DFT results

Within HSE06 hybrid DFT, a substitutional carbon impurity at the oxygen site in cassiterite (SnO<sub>2</sub>) (remark: shallow levels aren't counted) is found to have a lowest charge at which the defect is stable of -1 e.
A nitrogen–lithium defect pair (N<sub>O</sub>–Li<sub>Ga</sub>) in beta-Ga<sub>2</sub>O<sub>3</sub> was studied in HSE06 hybrid DFT (remark: shallow levels aren't counted), where its lowest charge at which the defect is stable equals -3 e.
Ta on W's site next to a vacancy of W in 2H-WSe2 [P63/mmc] was studied in HSE06 hybrid DFT (remark: Ta_W–v_W(-3) may not be converged; shallow levels aren't counted), where its lowest charge at which the defect is stable equals -3 e.
Within HSE06 hybrid DFT, a vacancy–zinc defect pair (V<sub>Ga</sub>–Zn<sub>Ga</sub>) in zinc-blende GaSb (remark: shallow levels aren't counted) is found to have a lowest charge at which the defect is stable of -4 e.
A fluorine–yttrium defect pair (F<sub>i</sub>–Y<sub>Ca</sub>) in alpha-CaF<sub>2</sub> was studied in HSE06 hybrid DFT (remark: the host may rearrange around Y_Ca–F_i(-2); shallow levels aren't counted), where its lowest charge at which the defect is stable equals -2 e.
Within HSE06 hybrid DFT, a vacancy–nitrogen defect pair (V<sub>Zn</sub>–N<sub>Te</sub>) in ZnTe [F-43m, no. 216] (remark: N_Te–v_Zn can rearrange into a lower defect; shallow levels aren't counted) is found to have a lowest charge at which the defect is stable of -3 e.
A niobium–nitrogen defect pair (Nb<sub>Zr</sub>–N<sub>O</sub>) in m-ZrO<sub>2</sub> was studied in HSE06 hybrid DFT (remark: shallow levels aren't counted), where its lowest charge at which the defect is stable equals -2 e.
Within HSE06 hybrid DFT, Si on Hf's site next to Si on Hf's site in HfSiO4 [I41/amd] (remark: some electrons of Si_Hf–Si_Hf(-4) may be the host's own; Si_Hf–Si_Hf(-4) may not be converged; shallow levels aren't counted) is found to have a lowest charge at which the defect is stable of -4 e.